r2SCAN predicts that YbGa2Ge3 in Cmc21 has a mean net atomic charge of Yb from Bader analysis of 1.41 e, a mean net atomic charge of Ga from Bader analysis of 0.18 e and a mean net atomic charge of Ge from Bader analysis of -0.59 e.
r2SCAN+rVV10 gives rhombohedral LaMn4Se8 in R-3m, #166 a mean net atomic charge of La from Bader analysis of 1.87 e, a mean net atomic charge of Mn from Bader analysis of 1.20 e and a mean net atomic charge of Se from Bader analysis of -0.83 e.